Computed values

Within PBE, nickel phosphorus triselenide [C2/m] (remark: doubtful: it includes the strain energy of another functional's geometry) is found to have an E_f of -0.15 eV atom⁻¹. NbNBr [Pmn21] was studied in LDA (remark: doubtful: it includes the strain energy of another functional's geometry), where its E_f equals -1.10 eV atom⁻¹. Within PBE, HfV2IrO8 [C2/m] is found to have an E_f of -2.20 eV atom⁻¹. Within PBE+D3, Al2SeS [P-6m2] (remark: doubtful: it includes the strain energy of another functional's geometry) is found to have an E_f of -0.82 eV atom⁻¹. Sr2VTaO6 [P4/mmm] was studied in PBE, where its E_f equals -2.84 eV atom⁻¹. Ba2LaTaO6 [P4/mmm] was studied in LDA, where its E_f equals -3.19 eV atom⁻¹. Within PBE, ScCu2AlO4 [P312] (remark: doubtful: it includes the strain energy of another functional's geometry) is found to have an E_f of -2.16 eV atom⁻¹. SnMoSSe3 [P3m1] was studied in PET-OMAD-S (machine-learned potential) (remark: doubtful: it includes the strain energy of another functional's geometry), where its E_f equals -0.35 eV atom⁻¹.